Compound & Symmetry & Functional & ΔH$_{f}$ [eV atom⁻¹] & lab value \\
\hline
TiNbC & P3m1 & DFT-r2SCAN & -0.6 & - \\
Ho2MgTe4 & Fd-3m & DFT-r2SCAN & -1.5 & - \\
Zr$_{4}$ScN & #15 & DFT-r2SCAN & -0.7 & - \\
Rh$_{36}$Ni$_{23}$CoLa$_{12}$ & #187 & DFT-r2SCAN & -0.4 & - \\
Sc$_{5}$GeS$_{5}$ & #12 & r²SCAN+rVV10 & -2.0 & - \\
V$_{8}$RhY$_{7}$O$_{32}$ & #82 & r²SCANh & -3.1 & - \\
Ca$_{7}$MgZr$_{8}$B$_{16}$O$_{48}$ & #148 & PBE0 & -3.0 & - \\
Ni$_{6}$HfSi$_{4}$ & #166 & DFT-PBEsol & -0.6 & - \\
GaNb$_{36}$Si$_{23}$ & #25 & DFT-r2SCAN & -0.7 & - \\
MgTlAs & P4/nmm & optB86b-vdW & -0.3 & - \\
AlVO4 & P-1 & DFT-r2SCAN & -2.9 & - \\
GaFe$_{8}$Li$_{16}$B$_{7}$O$_{32}$ & #5 & DFT-HSE06 & -2.1 & - \\
RuMo$_{3}$Nb$_{4}$ & #47 & DFT-r2SCAN & -0.2 & - \\
GaVTiN & #164 & DFT-r2SCAN & -1.1 & - \\
CrSr$_{3}$N$_{4}$ & #61 & DFT-r2SCAN & -1.1 & - \\
Lu2CoGa4Ge2 & I4/mmm & DFT-r2SCAN & -0.5 & - \\
Fe$_{3}$V$_{2}$Ge & #194 & DFT-r2SCAN & -0.1 & - \\
CaCs$_{2}$H$_{4}$ & #139 & r²SCAN+rVV10 & -0.5 & - \\
NbCaO$_{4}$ & #2 & HSEsol & -2.8 & - \\
ordered Mg$_{0.875}$Cd$_{0.125}$Ga$_{2}$Te$_{2}$Se$_{2}$ & #5 & HSEsol & -0.7 & - \\
Na3MoN3 & Cc & DFT-r2SCAN & -0.5 & - \\
MgAg$_{2}$SiTe$_{4}$ & #82 & r²SCANh & -0.4 & - \\
ZrAl2Si & I-4m2 & DFT-r2SCAN & -0.5 & - \\
NiO(OH) & Cm & r²SCANh & -1.1 & NiO(OH) (phase not stated): formation enthalpy = -391.2 kJ/mol, or -1.014 eV/atom (298 K) \\